Simulation summary

The (201) surface of AsTeSe$_{4}$ (space group C2/m) (terminated by half a plane of Te, with Se beneath) was studied in r2SCAN+rVV10, where its work function equals 4.72 eV. Within DFT (r2SCAN), the (001) surface of GdAl (space group Cmcm) (Al-terminated, with Gd$_{2}$Al beneath) is found to have a work function of 4.15 eV. Within DFT (r2SCAN), the (010) surface of Ca$_{5}$Ga$_{2}$N$_{4}$ (space group Cmce) (terminated by half a plane of N, with half a plane of Ca, half a plane of Ca, half a plane of N and Ca beneath) is found to have a work function of 2.76 eV. The (001) surface of Co$_{3}$Ga$_{2}$Al (space group P4/mmm) (terminated by half a plane of Ga, with Co and Ga beneath) was studied in DFT (r2SCAN), where its work function equals 4.41 eV. Within r2SCAN+rVV10, the (0001) surface of Sb$_{16}$Se$_{3}$ (space group R$\bar{3}$m) (Sb-terminated, with Sb, Sb, Sb and Sb beneath) is found to have a work function of 4.24 eV. The (110) surface of θ-CuAl$_{2}$ (terminated by 2 Al, with Al beneath) was studied in DFT (r2SCAN), where its work function equals 4.48 eV. Within DFT (r2SCAN), the (001) surface of Sr$_{2}$Au$_{3}$InGe$_{4}$ (space group P$\bar{4}$m2) (terminated by half a plane of Sr, with Ge beneath) is found to have a work function of 2.63 eV. The (111) surface of SrIn (space group Fdd2) (Sr-terminated, with Sr and 2 In beneath) was studied in DFT (r2SCAN), where its work function equals 3.00 eV. The (001) surface of YAg2CuF8 (space group P-1) (ending in 0.5 Ag (out of AgF) over F, F, Y, F, F, AgF and F) was studied in DFT (r2SCAN), where its work function equals 6.99 eV. Within DFT (r2SCAN), the (100) surface of La3Ni4Al2 (space group C2/m) (ending in La over Ni) is found to have a work function of 2.43 eV. The (01$\bar{1}$2) surface of BaIr$_{2}$Cu (space group R3m) (Cu-terminated, with BaIr beneath) was studied in DFT (r2SCAN), where its work function equals 3.50 eV. Within DFT (r2SCAN), the (110) surface of MgMo$_{2}$Si$_{2}$ (space group P4/mbm) (Mo-terminated, with Si beneath) is found to have a work function of 3.71 eV. The (101) surface of PrMn$_{4}$Al$_{8}$ (space group I4/mmm) (terminated by half a plane of Al, with Al and Mn$_{2}$Al$_{2}$ beneath) was studied in DFT (r2SCAN), where its work function equals 4.30 eV. The (112) surface of EuPtAs (space group I4$_{1}$md) (As-terminated, with Eu beneath) was studied in DFT (r2SCAN), where its work function equals 3.88 eV. The (100) surface of cubic SrMn$_{7}$O$_{12}$ (terminated by O (out of 4 O), with SrMn$_{3}$O$_{4}$, 4 O and 4 Mn beneath) was studied in DFT (r2SCAN), where its work function equals 4.47 eV. The ($\bar{1}$21) surface of ScTi$_{9}$N$_{9}$ (space group P$\bar{1}$) (ScTi$_{9}$N$_{9}$-terminated, with ScTi$_{9}$N$_{9}$ beneath) was studied in DFT (r2SCAN), where its work function equals 2.69 eV.